First-principles data

CGeSi5Sn in I-4; PBE0; alloy formation enthalpy from the I-4 parent compounds Ge2Si5C and Sn2Si5C: -16.63 meV atom⁻¹